DFT results

crystal, symmetry, system, theory, remark, result
Pb0.257Ca0.743Te, Fm-3m, random alloy, r2SCAN+rVV10, -, mixing energy 12.1 meV per atom; interaction parameter of mixing Ω_mix 0.127 eV per shared site; D_calc 5.35 g/cm³; (V − V_Vegard)/V_Vegard 0.5 %
(0001)-oriented norsethite barium magnesium carbonate surface, R-3m, "terminated by half a layer of Ba over CO3, from the bulk band edges", r2SCAN meta-GGA, -, ionization energy 3.69 eV
(1 1 0)-oriented V2TaO6 surface, P42/mnm, terminated by 3 O over Ta2V4O6, r2SCAN meta-GGA, -, surface energy σ 0.87 J/m²
Ni0.667Cu0.333Nb2O6, Pbcn, randomly mixed alloy, HSE06 hybrid DFT, "The cell didn't keep the structure that is given, since the atoms of one kind of site moved 0.08 Å together, so its values are those of a distorted form", calculated energy band gap 3.43 eV
(0 1 0)-oriented TiSrBaSe4 surface, P21/m, terminated by Se over BaSrTiSe2, r2SCAN+rVV10, -, surface energy σ 0.41 J/m²
orthorhombic beryllium silicon nitride, -, N_Si, r2SCAN with HSE06 band edges, -, N_unpaired (q = +1) 0.00; N_unpaired (q = 0) 1; N_unpaired (q = -1) 0.00; N_unpaired (q = -2) 1; N_unpaired (q = -3) 0.00
Y2BaK7B15O30, R32, "Be_B, Wyckoff 9d, x = 0.75, y = 0, z = 0, optimal growth conditions for forming this defect", r2SCAN with HSE06 band edges, further charges may be stable, formation energy with the Fermi level at midgap 0.60 eV
Cu3Sn, I4/mmm, "(101) surface, ending in half a plane of Cu over Cu and Sn", r2SCAN meta-GGA, -, work function 4.42 eV
delta-strontium metasilicate, -, "C_O, 2i site at (0.44, 0.69, 0.86)", r2SCAN with HSE06 band edges, -, N_unpaired (q = +4) 0.00; N_unpaired (q = +3) 1; N_unpaired (q = +2) 0.00; N_unpaired (q = +1) 1; N_unpaired (q = 0) 0.00; N_unpaired (q = -1) 1
CuC2N3, Cmcm, Mg on Cu's site, HSE06 hybrid DFT, -, (0/1+) defect level above the top of the valence band 3.22 eV; (0/1+) defect level below the bottom of the conduction band 0.18 eV
AgYBaSe3, Cmcm, "N_Se, on the 4c site with fractional coordinates (0, 0.08, 0.25)", DD-RSH-CAM, further charges may be stable, (1-/2+) defect level above the top of the valence band 0.38 eV; (1-/2+) defect level below the bottom of the conduction band 2.01 eV
Te3SeO8, P-1, v_Se, r2SCAN+rVV10 with HSE06 band edges, "further charges may be stable; From another starting structure this defect rearranged the whole cell, so a lower form exists, its energies are upper limits, and its levels may be wrong", (0/1+) defect level above the top of the valence band 0.65 eV; (0/1+) defect level below the bottom of the conduction band 3.31 eV; (2-/0) defect level above the top of the valence band 1.62 eV; (2-/0) defect level below the bottom of the conduction band 2.34 eV; (4-/2-) defect level above the top of the valence band 1.80 eV; (4-/2-) defect level below the bottom of the conduction band 2.17 eV
GaCa6N5, P63/mcm, "H_i, at the allowed chemical potentials that minimize its formation energy", r2SCAN with HSE06 band edges, further charges may be stable, formation energy with the Fermi level at midgap -0.35 eV
Mg3HgSe4, Pmn21, "(100) surface, ending in Mg2Se2 over MgHgSe2, from the bulk band edges", r2SCAN+rVV10, -, electron affinity 4.12 eV
SmPdSn, Pnma, "(101) surface, ending in Sm over SmPdSn", r2SCAN meta-GGA, -, "Sm surface-atom displacement along the outward normal, referenced to the slab center -0.19 Å"
chalcopyrite cadmium tin diphosphide, I-42d, H_i, DD-RSH-CAM, -, (0/1+) defect level above the top of the valence band 1.23 eV; (0/1+) defect level below the bottom of the conduction band 0.00 eV
Re3Ba5O15Cl, P63cm, "v_O, Wyckoff 12d, x = 0.13, y = 0.39, z = 0.94", DD-RSH-CAM, further charges may be stable, (1+/2+) defect level above the top of the valence band 3.09 eV; (1+/2+) defect level below the bottom of the conduction band 2.63 eV; (0/1+) defect level above the top of the valence band 4.19 eV; (0/1+) defect level below the bottom of the conduction band 1.53 eV
(1 1 0)-oriented Al8Fe4Ca surface, I4/mmm, terminated by half a layer of CaFe2 over 2 Al, r2SCAN meta-GGA, -, work function 3.27 eV
(1 1 1)-oriented AlAg2Sc surface, Fm-3m, "terminated by half a layer of Ag over Sc and, on the other side, terminated by half a layer of Ag over Al", r2SCAN meta-GGA, -, avg. surface energy γ_s 1.42 J/m²; mean surface stress (f_xx + f_yy)/2 (tension positive) 1.5 N/m
Mg2SiSe4, Pnma, "Co on Mg's site, site 4a at 0 0 0, in the growth that favours it most", r2SCAN with HSE06 band edges, -, formation energy with the Fermi level at midgap 0.32 eV
(1 1 1)-oriented CoCa5O6 surface, C2/m, terminated by Ca2O2 over CaCoO2, r2SCAN+U, -, E − E_VBM of occupied surface states 0.51 eV; mean tensile surface stress (τ_11 + τ_22)/2 0.9 N/m
AgCaSbTe3, P21/m, "Ca_Ag, at the allowed chemical potentials that minimize its formation energy", r2SCAN+rVV10 with HSE06 band edges, further charges may be stable, formation energy with the Fermi level at midgap 1.54 eV
(0001)-oriented IrZnF6 surface, R-3, terminated by half a layer of Zn over 3 F, r2SCAN meta-GGA, -, surface energy σ 0.56 J/m²
(1 3 1)-oriented Ag2ZrSe2O6F2 surface, Cmce, terminated by F over SeO2, r2SCAN meta-GGA, -, surface energy σ 0.49 J/m²
2H-molybdenum(IV) selenide, P63/mmc, v_Mo, HSE06 hybrid DFT, -, "ZPL energy for electron capture by the 0 charge state 0.98 eV; relaxation energy for electron capture in charge state 0 0.12 eV; ⟨ħω⟩ (e⁻ capture, initial q = 0) 18 meV; lower-bound estimate of the Huang–Rhys parameter S for electron trapping in charge state 0 6.5; classical energy barrier to non-radiative electron capture by the defect in charge state 0 1.56 eV; emission maximum assuming radiative electron capture by a center of charge 0 0.86 eV"
Ba3Si2As4, C2/c, "Se on As's site, site 8f at 0.24 0.43 0.25, in the growth that favours it most", r2SCAN+rVV10 with HSE06 band edges, -, formation energy E_f of the defect with charge +1 for a Fermi level at the top of the valence band -0.05 eV; formation energy E_f of the defect with charge 0 for a Fermi level at the top of the valence band 1.25 eV
neodymium oxide chloride, P4/nmm, Nd_i, r2SCAN with HSE06 band edges, 4f levels left out, (2+/3+) defect level above the top of the valence band 3.60 eV; (2+/3+) defect level below the bottom of the conduction band 2.46 eV; (1+/2+) defect level above the top of the valence band 3.84 eV; (1+/2+) defect level below the bottom of the conduction band 2.23 eV; (0/1+) defect level above the top of the valence band 4.88 eV; (0/1+) defect level below the bottom of the conduction band 1.18 eV
Bi4AgF13, I-4, Zr_Bi, r2SCAN with HSE06 band edges, -, N_unpaired (q = +1) 0.00; N_unpaired (q = 0) 1; N_unpaired (q = -1) 0.00
HfSiO4, I41/amd, Ti on Hf's site next to a vacancy of Si, HSE06 hybrid DFT, Ti_Hf–v_Si(0) can rearrange into a lower defect; the host may rearrange around Ti_Hf–v_Si(0); Ti_Hf–v_Si can rearrange into a lower defect, metastable (1-/0) defect level above the top of the valence band 1.93 eV; metastable (1-/0) defect level below the bottom of the conduction band 5.31 eV
(1 0 0)-oriented lead chloride hydroxide surface, Pnma, "terminated by PbH over O, from the bulk band edges", HSE06 hybrid DFT, -, electron affinity 1.60 eV
(11-20)-oriented GaZn3YBaO7 surface, P63mc, "terminated by half a layer of Zn2O4 over BaYZnGaO3, from the bulk band edges", HSE06 hybrid DFT, -, ionization energy 6.94 eV
polar orthorhombic hafnium(IV) oxide, Pca21, Gd_Hf, DD-RSH-CAM, 4f levels left out, (0/1+) defect level above the top of the valence band 1.43 eV; (0/1+) defect level below the bottom of the conduction band 5.76 eV; (1-/0) defect level above the top of the valence band 1.48 eV; (1-/0) defect level below the bottom of the conduction band 5.71 eV